Computed values

1. ScNiP (space group Pnma), (1 0 0) surface, 9.4 Å thin film: DFT-PBEsol γ_surf 2.32 J m-2
2. BaLaPd2P2 (space group P-3m1), (11-20) surface, 4.2 Å film: MACE-MPA-0 (machine-learned potential) γ_surf 1.02 J m-2
3. YIrSi (space group Pnma), (0 1 0) surface, 6.3 Å thin film: DFT-PBEsol γ_surf 1.95 J m-2
4. MgAg2TeSe4 (space group Imma), (1 1 0) surface, 11.1 Å thin film: BLYP (remark: doubtful: it includes the strain energy of another functional's geometry) γ_surf 0.02 J m-2
5. LaNiCu2 (space group R3m), (11-20) surface, 6.2 Å thin film: PET-OMat-S (machine-learned potential) γ_surf 1.22 J m-2
6. La3Pd2Au3 (space group Cmcm), (1 1 0) surface, 7.7 Å thin film: hybrid DFT (HSE06) (remark: doubtful: it includes the strain energy of another functional's geometry) γ_surf 1.07 J m-2
7. Y3PtAu2In3 (space group P-62m), (10-10) surface, 13.3 Å thin film: hybrid DFT (HSE06) (remark: doubtful: it includes the strain energy of another functional's geometry) γ_surf 1.41 J m-2
8. Sr2Cu3O5 (space group Cmmm), (1 0 0) surface, 7.8 Å thin film: r²SCAN+D3(BJ) γ_surf 1.26 J m-2
9. CaPtAl (space group P-62m), (10-10) surface, 17.8 Å thin film: DFT (r2SCAN) γ_surf 1.07 J m-2
10. MgCdZn3Te5 (space group R3m), (11-20) surface, 8.8 Å thin film: PET-OMat-S+D3(BJ) (machine-learned potential) γ_surf 0.41 J m-2
11. VMo6 (space group R-3m), (0001) surface, 18.8 Å thin film: HISS (remark: doubtful: it includes the strain energy of another functional's geometry) γ_surf 3.54 J m-2
12. BaRhCu2 (space group R3m), (11-20) surface, 8.6 Å thin film: HSEsol+SOC (remark: doubtful: it includes the strain energy of another functional's geometry) γ_surf 0.96 J m-2
13. LiVSi2O6 pyroxene, (0 0 1) surface, 7.4 Å thin film: DFT-PBEsol γ_surf 1.30 J m-2
14. AuSn (space group Pnma), (001) surface, 11.1 Å film: HSEsol (remark: doubtful: it includes the strain energy of another functional's geometry) γ_surf 0.75 J m-2
15. KHBr2 (space group P63/mmc), (11-20) surface, 12.8 Å film: DFT-PBEsol γ_surf 0.11 J m-2
16. Li4SrBi2 (space group R-3m), (11-20) surface, 9.5 Å thin film: r²SCAN+rVV10 γ_surf 0.71 J m-2